Calculated properties

Formula & Space group & System & Functional & Remark & Result \\
\hline
chalcopyrite AgGaS2 & I-42d & W substituting for Ga, 1 in 10 & r2SCAN+D3(BJ) & - & net spin moment of the cell 1 μB; largest spin moment on one atom 0.533 μB \\
Al5InN6 & P3m1 & C-for-N substitution (site 2 of 6), 16.7% C substitution & DFT (LDA) & doubtful & net spin moment of the cell 0.163 μB; largest spin moment on one atom 0.144 μB \\
Ruddlesden-Popper dibarium stannate & I4/mmm & Co-for-Sn substitution, on 1 of 5 sublattice sites & PBEsol+SOC & - & net spin moment of the cell 0.999 μB; largest spin moment on one atom 0.790 μB; largest orbital moment on one atom, in size 0.519 μB \\
K3Ag3Os3I2Cl16 & P1 & far pair & DFT-r2SCAN & - & net spin moment of the cell 6 μB; largest spin moment on one atom 1.303 μB \\
Ga7P2As2Sb3 & Cm & neutral Ga vacancy (site 6 of 7), 42-atom cell & DFT-r2SCAN & doubtful & net spin moment of the cell 0.333 μB; largest spin moment on one atom 0.062 μB \\
Np4SO3 & Pm-3m & Se substituting for S, 1 in 4 & DFT-PBEsol & - & net spin moment of the cell 53.99 μB; largest spin moment on one atom 3.191 μB \\
CoFrF3 & P63/mmc & neutral Fr monovacancy, supercell of 30 atoms & TASK & - & net spin moment of the cell 18.99 μB; largest spin moment on one atom 2.876 μB \\
RhNaFr2F6 & Fm-3m & Cd-for-Na substitution, on 1 of 4 sublattice sites & DFT-r2SCAN & - & net spin moment of the cell 1 μB; largest spin moment on one atom 0.244 μB \\